| Crystal | Space group | Theory | Result |
|---|---|---|---|
| K2OsNCl5 | Pnma | r2SCAN | single-crystal elastic constant C44 11.2 GPa; single-crystal elastic constant C55 6.5 GPa; single-crystal elastic constant C66 10.3 GPa |
| Ba2Lu2O5 | P4/mmm | r2SCAN | calculated direct-gap volume deformation potential aV -1.86 eV; K 102 GPa |
| Mg5NiO6 | C2/m | r2SCAN+U | single-crystal elastic constant C44 123 GPa; single-crystal elastic constant C55 123 GPa; single-crystal elastic constant C66 134 GPa; single-crystal elastic constant C15 14.7 GPa; single-crystal elastic constant C25 -15.0 GPa; single-crystal elastic constant C35 0.0 GPa |
| Cs2BeHfTe4 | Fddd | r2SCAN+rVV10 | average Bader volume per Cs atom 41.7 Å³; average Bader volume per Be atom 3.4 Å³; average Bader volume per Hf atom 17.5 Å³; average Bader volume per Te atom 54.0 Å³ |
| La2Pd2SiP | P-6m2 | r2SCAN | number of electrons in occupied 5d states per La atom 1.9; mean energy of the filled lanthanum 5d states measured from the Fermi level -2.52 eV; number of electrons in occupied 4f states per La atom 0.2; mean energy of the filled lanthanum 4f states measured from the Fermi level -1.71 eV; number of electrons in occupied 4d states per Pd atom 9.2; mean energy of the filled palladium 4d states measured from the Fermi level -3.37 eV |
| Sr3AlN3 | P63/m | r2SCAN + spin-orbit coupling | VB spin splitting 0.00 meV; spin-splitting parameter α of the valence band 0.00 eV Å; spin-splitting energy ΔE (CB) 0.00 meV; linear spin-splitting coefficient of the conduction band 0.00 eV Å |
| La2AgSbS5 | Cmc21 | r2SCAN shifted to the HSE06 gap | a-axis refractive index at 589 nm 3.32; b-axis refractive index at 589 nm 3.06; n (E ∥ c, λ = 589 nm) 3.15 |
| RhSnTe4 | C2/m | r2SCAN+rVV10 | average Bader volume per Rh atom 17.6 Å³; average Bader volume per Sn atom 21.0 Å³; average Bader volume per Te atom 32.5 Å³ |
| V2CuAl | P21/m | r2SCAN | imaginary part of the interband dielectric function at 0.5 eV 58; imaginary part of the interband dielectric function at 0.75 eV 52; imaginary part of the interband dielectric function at 1 eV 33; imaginary part of the interband dielectric function at 1.25 eV 28; imaginary part of the interband dielectric function at 1.5 eV 32; imaginary part of the interband dielectric function at 2 eV 24 |
| BaCoS2 | P-1 | r2SCAN | average Bader charge of Ba 1.49 e; average Bader charge of Co 0.86 e; average Bader charge of S -1.17 e |
| LaIrZn11 | C2/m | r2SCAN | number of electrons in occupied 5d states per La atom 3.3; mean energy of the filled lanthanum 5d states measured from the Fermi level -2.29 eV; number of electrons in occupied 4f states per La atom 0.2; mean energy of the filled lanthanum 4f states measured from the Fermi level -1.91 eV; number of electrons in occupied 5d states per Ir atom 8.5; mean energy of the filled iridium 5d states measured from the Fermi level -2.82 eV |
| Ba3AlN3 | P21/c | r2SCAN shifted to the HSE06 gap | RI (long-wavelength limit) 2.57; ε_inf 6.58; real part of the complex refractive index at 589 nm 2.84; static electronic birefringence 0.098; birefringence at 589 nm 0.167; photon energy hν at the 1 per micron onset of direct absorption 2.26 eV |
| Cr2Cu3Sb4 | P63/mmc | r2SCAN | bandgap calculated with spin–orbit coupling (SOC) 0.00 eV |
| AuRu(SO4)2 | P-1 | r2SCAN | EFG Vzz (Ru) -16.1 ×10²¹ V/m²; Ru-site field-gradient asymmetry parameter 0.58; Ru NQCC (absolute value) 179 MHz; max. NQR freq. (Ru) 50.7 MHz; EFG Vzz (S) -0.98 ×10²¹ V/m²; S-site field-gradient asymmetry parameter 0.47 |
| BaNiIn | C2/m | r2SCAN | Ba 5d projected DOS at the Fermi level (states/eV per Ba atom) 0.38; Ni 3d projected DOS at the Fermi level (states/eV per Ni atom) 0.53; In 5s projected DOS at the Fermi level (states/eV per In atom) 0.033; In 5p projected DOS at the Fermi level (states/eV per In atom) 0.63 |
| permingeatite (Cu3SbSe4) | - | r2SCAN | average Bader charge of Cu 0.44 e; average Bader charge of Sb 1.03 e; average Bader charge of Se -0.58 e |
| Rb2TlIrCl6 | Pmmn | r2SCAN+rVV10 | calculated bandgap energy 1.94 eV |
| CsCa2Br5 | Immm | r2SCAN+rVV10 | hole effective mass along the a axis 4.0 m₀; effective hole mass along the crystallographic c axis 8.8 m₀; hole effective mass along the b axis 11 m₀ |
| Zr2Ni3 | Fdd2 | r2SCAN | single-crystal elastic constant C44 44.8 GPa; single-crystal elastic constant C55 56.0 GPa; single-crystal elastic constant C66 59.7 GPa |
| Pt2GaGe | Pmmn | r2SCAN | average Bader volume per Pt atom 20.6 Å³; average Bader volume per Ga atom 12.9 Å³; average Bader volume per Ge atom 13.8 Å³ |
| NbCoB2 | Pnma | r2SCAN | plasma frequency 2.75 eV; square root of the mean-square Fermi velocity 2.80 ×10⁵ m/s; bulk resistivity × electron mean free path 20.0 ×10⁻¹⁶ Ω m²; lowest free-carrier plasma energy 2.04 eV; max. plasma freq. 3.17 eV; product of resistivity and electron mean free path along the most favourable axis 16.6 ×10⁻¹⁶ Ω m² |
| RbLiFeBr4 | I-4 | r2SCAN+U+rVV10 | DOS effective mass md* of the conduction band 13 m₀; electron effective density of states (Nc) at room temperature 1.1e+21 cm^-3; energy separation to the next conduction band of the same spin 0.23 eV; separation between the spin-up and spin-down conduction band minima 1.09 eV; effective hole mass 8.4 m₀; m*_DOS,h 7.6 m₀ |
| Sc5Al2As | I4/mcm | r2SCAN | mean ε2 over 800–2500 nm (interband only, no Drude term) 34 |
| Mg5Ir4Sn | C2/m | r2SCAN | CIELAB lightness 80; a* coordinate in CIELAB color space 2; CIE 1976 b* coordinate 7; CIELAB chroma C* 7 |
| HfRh6As4 | P-6m2 | r2SCAN | average Bader volume per Hf atom 14.1 Å³; average Bader volume per Rh atom 15.8 Å³; average Bader volume per As atom 14.7 Å³ |
| CaLa4Zn5 | P4/mmm | r2SCAN | CIELAB lightness 83; a* coordinate in CIELAB color space -3; CIE 1976 b* coordinate 0.00; CIELAB chroma C* 3 |
| ZrCoIrGa | F-43m | r2SCAN | average volume per atom 15.1 Å³/atom |
| Ag5Au6Sn | Immm | r2SCAN | unscreened Drude plasma frequency ħω_p 6.90 eV; smallest principal value of unscreened ħω_p 6.80 eV; Q_LSP (−ε′/ε″) at 633 nm 2.0; absorptance averaged over the solar spectrum in the opaque limit 20 %; luminous transmittance T_lum for a 10 nm thin film 40 %; spectral width of the hyperbolic regime 0.00 eV |
| BaSiTeO6 | P-31c | r2SCAN | single-crystal elastic constant C11 262 GPa; single-crystal elastic constant C12 104 GPa; single-crystal elastic constant C13 55.7 GPa; single-crystal elastic constant C33 152 GPa; single-crystal elastic constant C44 40.8 GPa; single-crystal elastic constant C15 20.4 GPa |
| TaTcSi | P-62m | r2SCAN | imaginary part of the interband dielectric function at 0.5 eV 49; imaginary part of the interband dielectric function at 0.75 eV 42; imaginary part of the interband dielectric function at 1 eV 33; imaginary part of the interband dielectric function at 1.25 eV 19; imaginary part of the interband dielectric function at 1.5 eV 15; imaginary part of the interband dielectric function at 2 eV 24 |
| EuAl3AmO7 | Cmm2 | r2SCAN | Eu atomic magnetic moment μ(Eu) 6.49 Bohr magnetons; Am atomic magnetic moment μ(Am) 5.79 Bohr magnetons |
| Cs2LiRuBr6 | P-3m1 | r2SCAN+rVV10 | average Bader charge of Cs 0.86 e; average Bader charge of Li 0.90 e; average Bader charge of Ru 0.93 e; average Bader charge of Br -0.59 e |